First-principles data

According to SevenNet-0 (machine-learned potential), PbCuAsS$_4$ in I-4, #82 (I-4 order with 33% unlike pairs) has a volume of 24 Å³ per atom.